Simulation summary

Formula  Symmetry  Method  Remark  Net magnetic moment [μB/atom]
RuTlO3  No. 227  r2SCAN  -  0.0
SnFeMn  No. 62  r2SCAN  the magnetic order is undecided  2.0
SnLu2O4  No. 87  r2SCAN+rVV10  -  0.0
TiZnSn6  P-3  r2SCAN  the magnetic order is undecided  0.1